Simulation summary

tetragonal GeO8Sn2Zr in #82 / PBEsol (remark: doubtful: the cell and its end members may not have kept one structure) / energy of mixing from Zr3GeO8 and Sn3GeO8 in the I-42m structure: 6.672 meV/atom